DFT results

Q: What does optB88-vdW//rev-vdW-DF2 give for the reaction cyclo[CH(SiCl2)CHCHCHCH]* → cyclo[CH(SiCl)CHCHCHCH]* + Cl* on Ni/Si-terminated NiSi(010) (axes b < a < c) (remark: the same calculation in rev-vdW-DF2 missed its lab check; the saddle has no imaginary mode on a rigid slab)?
A: The activation energy from the adsorbed reactant is 0.37 eV.

Q: What does CCSD(T)//ωB97X-D3(BJ) give for the gas-phase dissociative electron attachment e⁻ + HfCl2(OEt) → HfCl(OEt)⁻ + Cl (remark: not checked against measurements)?
A: The 0 K thermochemical limit for the reaction is 4.30 eV.

Q: What does HSE06 give for a C–H defect pair (C_O–H_i) in monoclinic HfO2 (in its lowest form at each charge) (remark: not checked against measurements)?
A: The charge-state transition level (+3/+1) referenced to the VBM is 2.56 eV, the shift per unit pressure of the (+3/+1) defect level measured from the valence band edge, ET − EV is -12 meV/GPa and the pressure coefficient of the (+3/+1) transition level relative to the conduction band, as depth below the CBM is 12 meV/GPa.

Task: estimate the r2SCAN result for an O atom (neighbours Zn at 1.98 Å (which has 4 O), In at 2.09 Å (4 O), In at 2.10 Å (5 O); 3.52 Å from the defect) at an O vacancy holding one H (charge 0; as H on metal; the missing O was bonded to 1 In, 1 Ga and 1 Zn; nearest metals Zn at 1.9 Å, In at 2.3 Å, Ga at 3.2 Å, In at 3.7 Å and In at 3.8 Å) in amorphous InGaZnO4 of low density (5.24 g/cm³) (remark: not checked against measurements; a learned potential made the glass; it may ionize in a larger cell; this form is never the stable one in HSE06).
Answer: isotropic ¹⁷O hyperfine constant a_iso -86.0 MHz, ¹⁷O hyperfine tensor eigenvalue closest to zero -83.0 MHz, intermediate-magnitude principal value of the ¹⁷O hyperfine tensor -84.0 MHz and ¹⁷O hyperfine principal value (largest in magnitude) -90.0 MHz

Task: estimate the transition-state theory on r2SCAN+rVV10 result for the reaction Mo(CO)6 → Mo(CO)6* (between the inhibitors) at a full inhibitor layer of C6H6 (bound by C6H6 → C6H5* + ½ H2; 2.6 per nm²) on clean (110) facet of Mo (1.54 nm² cell, gas at 10 Pa) (remark: not checked against measurements; from a constrained structure, not a true saddle; the inhibitors move aside, over an unknown barrier; the top may be a constrained point on the way into the layer; with estimated vibrations).
Answer: lg(r_net / s⁻¹) per site, competing pathways excluded, T = 150 °C -4.9, lg(r_net / s⁻¹) per site, competing pathways excluded, T = 250 °C -4.3 and lg(r_net / s⁻¹) per site, competing pathways excluded, T = 350 °C -3.9

Task: estimate the PBEsol ΔSCF on HSE06 geometries result for a Hf atom (bonded to 6 O at 1.88 to 2.73 Å; 2.6 Å from the defect's centre; 0.7 Å into the monoclinic HfO2 from the interface) at an O vacancy (charge +2; 2.6 Å into the monoclinic HfO2 from the interface) in a stack of monoclinic HfO2(001) slab supported on non-crystalline SiO2 (remark: atoms' shifts narrowly missed their lab check; one small model of the interface; the frozen core made Hf's shifts 21% too large in test molecules).
Answer: Hf 4f chemical shift relative to the same atom in the absence of the defect 0.61 eV, Hf 4f binding-energy shift excluding final-state screening, vs. the same atom with no defect 0.55 eV and final-state contribution to the Hf 4f core-level shift relative to the same atom without the defect 0.06 eV

Q: What does DLPNO-CCSD(T)/CBS//B3LYP-D4 plus ωB97M-V/SMD solvation give for water-induced Si–O bond rupture in a low-κ organosilicate modeled as a Si(CH3)(OH)2-OSiH3 cluster in aqueous solution (3 further explicit waters, in pure water, associative path) (remark: this method missed its lab check; in ωB97M-V/SMD it lies below a neighboring minimum, so is no barrier from that side)?
A: The free energy of TS1 with respect to the isolated reactants at 25 °C (Si–O formation with 2 H transfers) is 114.8 kJ/mol and the ΔG_TS2 (Si-O breaking + H transfer, T = 25 °C, relative to the free reactants) is 110.6 kJ/mol.

Q: What does r2SCAN+rVV10//rev-vdW-DF2 give for Ni3B (Pnma) (remark: not checked against measurements)?
A: The free energy of formation at 200 °C from harmonic phonons is -0.257 eV atom⁻¹, the free energy of formation at 300 °C from harmonic phonons is -0.259 eV atom⁻¹ and the free energy of formation at 400 °C from harmonic phonons is -0.261 eV atom⁻¹.

Q: What does PBE0-D3(BJ) give for the gas-phase reaction CH3CH(CH3)NH2 → CH3CHCH3 + NH2 (remark: not checked against measurements)?
A: The enthalpy of reaction at 298 K is 343.2 kJ/mol and the ΔS_rxn (298 K, 1 bar) is 182 J/(mol K).

Task: estimate the r2SCAN+rVV10 result for a T-phase (P42/nmc) ZrO2 (101) film with 5 layers of metal ions and vacuum on both sides (indexed on a 3.6 × 3.6 × 5.2 Å cell, with 2 × (O replaced by 2 F) on each face per 45 Å² cell) (remark: not checked against measurements).
Answer: average bond length d_avg in cation layer 1 from the surface (mean of both sides of the slab) 2.084 Å, average bond length d_avg in cation layer 2 from the surface (mean of both sides of the slab) 2.143 Å and average bond length d_avg in cation layer 3 from the surface (mean of both sides of the slab) 2.148 Å

Q: What does CCSD(T)//ωB97X-D3(BJ) give for the gas-phase dissociative electron attachment e⁻ + InI2 → InI + I⁻ (remark: not checked against measurements)?
A: The 0 K thermochemical limit for the reaction is -2.04 eV.

Task: estimate the LAK on r2SCAN geometries result for an O atom (bonded to 1 In, 1 Ga and 1 Zn; to 2 In, 1 Ga and 1 Zn without the defect; 3.52 Å from the defect) at interstitial H (charge -1; as a hydroxyl; nearest metals Ga at 2.5 Å, In at 2.6 Å, In at 2.7 Å, Ga at 2.8 Å and In at 3.1 Å) in amorphous oxide with a metal composition of In:Ga:Zn = 4:1:1 (remark: such values missed their lab check; a learned potential made the glass; metals trap two of the electrons, and in HSE06 such forms are almost never as stable as charge +1; includes a lasting rearrangement of the glass).
Answer: ¹⁷O quadrupolar coupling constant C_Q 4.54 MHz

Q: What does r2SCAN-D4//ωB97X-D3(BJ) give for the gas-phase reaction Si(OCH3)3(CH2CH2CH3) + cyclo[CH2SiH2CH2SiH2] → Si(OCH3)2(CH2CH2CH3)(CH2SiH2CH2SiH2OCH3) (second reactant: a molecular model of a carbosilane ring of two Si; surface modeled: a low-k organosilicate) (remark: not checked against measurements)?
A: The enthalpy of activation at 298 K (singlet pathway, from separated reactants) is 143.1 kJ/mol.

Q: What does rev-vdW-DF2 give for the reaction SiH4* + F* → SiH3* + HF* on Mo/Si-terminated tetragonal MoSi2(110) (remark: this method missed its lab check)?
A: The activation energy relative to the separately adsorbed reactants is 1.11 eV.

Q: What does transition-state theory on ωB97M-V//PBE0-D3(BJ) give for the gas-phase reaction CaEt2 → CaHEt + C2H4 (remark: not checked against measurements; the saddle lies below the separated products)?
A: The log10 of the high-pressure-limit unimolecular rate constant k∞ in s⁻¹ at 200 °C is 4.8, the log10 of the high-pressure-limit unimolecular rate constant k∞ in s⁻¹ at 300 °C is 6.3 and the log10 of the high-pressure-limit unimolecular rate constant k∞ in s⁻¹ at 400 °C is 7.4.

Task: estimate the rev-vdW-DF2 result for HF* → F* + H* on F-precovered Ir(111) (7.8 F atoms/nm²) (1.03 nm² cell) (remark: this method missed its lab check on clean surfaces' barriers; only an estimate, as no saddle converged; a reactant or product has no intact minimum).
Answer: reverse activation barrier from the separately adsorbed products 0.57 eV, transition-state energy referenced to the vapour-phase reactant 0.48 eV and ETS(covered) − ETS(clean), both relative to the gas phase 0.15 eV